Simulation summary

r2SCAN+U run on monoclinic CoMg2Na3O6 (space group C2/m, no. 12) finished: NN Co–O separation = 1.87 Å, NN Mg–O separation = 2.08 Å, NN Na–O separation = 2.30 Å
r2SCAN+rVV10 run on triclinic C2H9N9O (space group P-1, no. 2) finished: NN H–N separation = 1.01 Å, NN C–O separation = 1.27 Å, closest N–N contact distance = 1.29 Å, NN C–N separation = 1.33 Å